DFT results

Rh3IrGe4 (#6), neutral C_i defect, 32 atoms per supercell | HSE06 | N(E) within ~0.4 eV of EF 0.182 states/eV per atom
IrBiSb (#14) | SevenNet-0 (machine-learned potential) | E_form -0.22 eV atom⁻¹